DFT results

Calculations on hexagonal Hf3Rh2NiGa3 (10-10) (space group P-62m) (6.1 Å film) with PBEsol+DMFT yield a highest long-lived on-site d-electron moment in the paramagnetic (PM) phase of 0.074 μB, a max. instantaneous d moment of 1.220 μB and a m*/m_band of 1.040.
Calculations on a neutral W vacancy (8-fold site) in W6PCl17 (space group Imm2) (24-atom cell, from the pure elements) with DFT-r2SCAN (remark: doubtful: it includes the strain energy of another functional's geometry) yield a defect formation energy of 2.50 eV.
Calculations on monoclinic CdZn3S3Se (010) (space group Cm) (3.9 Å film) with DFT-r2SCAN yield an E_vac − E_CBM of 3.21 eV.
Calculations on the (001) surface of FeAuZn (space group P4/nmm) (9.5 Å film) with SevenNet-l3i5 (machine-learned potential) yield a surface energy σ of 0.84 J/m^2.